Computed values

## Ti$_{3}$Ni in P4/mmm, no. 123
DFT (LDA) results
calculated band gap: 0.00 eV

## Al$_{3}$B$_{2}$Sb$_{5}$ in Imm2, no. 44
hybrid DFT (HSE06) results
calculated band gap: 0.84 eV

## Ni$_{3}$PtN in Pm-3m, no. 221
hybrid DFT (HSE06) results
calculated band gap: 0.00 eV

## La$_{6}$Al$_{2}$CO in Fm-3m, no. 225
hybrid DFT (HSE06) results
calculated band gap: 0.00 eV

## GaN in R3m, no. 160, pressurized to 7.5 GPa
AM05 results
calculated band gap: 2.11 eV
measured: GaN (adamantine) at ambient pressure: band gap 3.4 eV (300 K)

## Nb$_{2}$SiC in P6$_{3}$/mmc, no. 194
DFT (LDA) results
calculated band gap: 0.00 eV

## Ti$_{2}$VSi$_{3}$ in Amm2, no. 38, pressurized to 4 GPa
hybrid DFT (HSE06) results
calculated band gap: 0.00 eV

## ordered Sc$_{0.5}$Ga$_{0.5}$N in P3m1, no. 156, -4.5% [1-100] uniaxial strain
DFT (LDA) results
calculated band gap: 2.38 eV

## SrAg$_{2}$Ga in R-3m, no. 166, -0.8% [1-100] uniaxial strain
DFT (r2SCAN) results
calculated band gap: 0.00 eV

## ordered Si$_{0.5}$Ge$_{0.5}$ in Fmmm, no. 69, (001) biaxial strain, ε = -1%
r²SCANh results
calculated band gap: 0.45 eV
measured: Si0.5Ge0.5 (alloy, amorphous): optical gap 1.45 eV (film, hydrogenated a-Si,Ge:H, about 50 at.% Ge, glow discharge, Tauc plot)

## RhCuAl$_{2}$ in P4/mmm, no. 123
hybrid DFT (HSE06) results
calculated band gap: 0.00 eV

## ZrPtS$_{3}$Se in Cm, no. 8
rVV10 results
calculated band gap: 0.26 eV

## Y$_{2}$Sc$_{2}$As$_{3}$S in Cmmm, no. 65
WC results
calculated band gap: 0.00 eV

## IrAgCuAl in F-43m
r²SCAN+SOC results
calculated band gap: 0.00 eV

## Ag$_{2}$HfBr$_{2}$Cl$_{4}$ in C2/m, no. 12
rVV10 results
calculated band gap: 2.10 eV

## Te3SeO8 in C2
MN15-L results
calculated band gap: 3.50 eV

## ScTiZr$_{6}$Cu$_{4}$ in I4mm, no. 107
hybrid DFT (HSE06) results
calculated band gap: 0.00 eV

## Ti$_{6}$GaN in R-3, no. 148
DFT (LDA) results
calculated band gap: 0.00 eV

## InGaAlN$_{3}$ in P6$_{3}$mc, no. 186
RS-DDH results
calculated band gap: 2.27 eV

## Cu$_{2}$ZnSiS$_{4}$ in Pmn2$_{1}$, no. 31
hybrid DFT (HSE06) results
calculated band gap: 2.68 eV
measured: band gap 2.99 eV (wurtz-stannite, indirect, E perpendicular to c, extrapolated to 0 K)

## Sr2Pd3Ge in R-3m
DFT (PBEsol) results
calculated band gap: 0.00 eV

## Cu2As in Fm-3m, on the lattice of Rh2As
hybrid DFT (HSE06) results
calculated band gap: 0.00 eV

## Ag5AuIn2 in I4/mmm
r²SCAN+SOC results
calculated band gap: 0.00 eV

## InVSe$_{2}$ in P-6m2, no. 187
hybrid DFT (HSE06) results
calculated band gap: 0.00 eV

## In3GaAlP5 in Imm2
hybrid DFT (HSE06) results
calculated band gap: 1.93 eV

## ZrSn$_{2}$S$_{3}$Se$_{3}$ in P3m1, no. 156
HSE06+D3(BJ) results
calculated band gap: 1.13 eV

## Ta$_{2}$WSnS$_{8}$ in P3m1, no. 156
vdW-DF-cx results
calculated band gap: 0.00 eV

## CuGaSiSe4 in I-4
TASK results
calculated band gap: 2.37 eV

## ordered Sn$_{2}$Se$_{1.5}$S$_{1.5}$ in P2/m, no. 10
HSE06+D3(BJ) results
calculated band gap: 0.00 eV

## InAlP2 in P3m1
DFT (LDA) results
calculated band gap: 1.33 eV
measured: Al0.5In0.5P (alloy, F-43m): smallest direct gap 2.61 eV (film, 6e+17 carriers per cm³, p-type cladding layer in laser structure, photoreflectance)

## Cu$_{2}$GaSbSe$_{4}$ in I-42m, no. 121
mBEEF results
calculated band gap: 0.20 eV

## Ti$_{3}$Te$_{4}$S$_{2}$ in P1, no. 1
r²SCAN+D3(BJ) results
calculated band gap: 0.00 eV